Calculated properties

- rhombohedral SrCa2Pt9 (R-3m), at the lattice parameters of SrCa2Ni9: DFT-PBEsol N(E) within ~0.4 eV of EF 0.433 states/eV per atom
- hexagonal Zr2PtPdGa2 (P-6m2): DFT (LDA) N(E) within ~0.2 eV of EF 0.568 states/eV per atom
- RuCuAl (Imma), -0.5% uniaxial strain along [001]: PET-OMat-S (machine-learned potential) strain-induced change in total energy 0.195 meV atom⁻¹, uniaxial tensile stress (negative in compression) -0.972 GPa
- AgCu2In5 (Cm): SOGGA N(E) within ~0.2 eV of EF 0.338 states/eV per atom
- tetragonal Ni4CoAl5 (P4/mmm): DFT-PBEsol (remark: without LO-TO splitting) highest-frequency Γ mode without LO–TO splitting 373 1/cm
- tetragonal Ba2NiP2 (I4/mmm): DFT-PBEsol volume 30.1 Å^3/atom
- monoclinic KInAs (C2/m): DFT-PBEsol S-wave velocity of the polycrystalline material 1.617 km s⁻¹, Debye temperature from elastic constants 172.5 K
- monoclinic Mn3Pt5 (P2/m), biaxially strained by -1% in the (001) plane: HISS theoretical band gap Eg 0.00 eV
- monoclinic C18H12N2Te2 (C2): HSE06+D3(BJ) (remark: doubtful: it includes the strain energy of another functional's geometry) heat of formation 0.14 eV/atom
- orthorhombic Cu4AlGa (Pmc21), at the lattice parameters of Au4AlGa: DFT (r2SCAN) theoretical band gap Eg 0.00 eV
- hexagonal krypton (P63/mmc), 8 GPa: HSE06+D3 mass density 4.793 g cm⁻³, ⟨dNN⟩ 3.450 angstrom, min. NN distance for Kr 3.450 angstrom [observed: Kr (solid, Fm-3m) at ambient pressure: density = 2823 kg/m³ (117 K)]
- Sb2Si3S9 (P63/m), -1% biaxial strain in the (0001) plane: r2SCAN+D3(BJ) volume 25.3 Å^3/atom
- tetragonal UPdAs2 (P4/nmm): r2SCAN-L magnetization M 0.37 μ_B/atom
- hexagonal La2NiSi3 (P-62m): PET-OMat-S (machine-learned potential) heat of formation -0.64 eV/atom
- monoclinic InGa5Al2As8 (C2), 3 GPa: hybrid DFT (HSE06) volume 22.7 Å^3/atom
- CsCl-type RhIn (Pm-3m): HSEsol theoretical band gap Eg 0.00 eV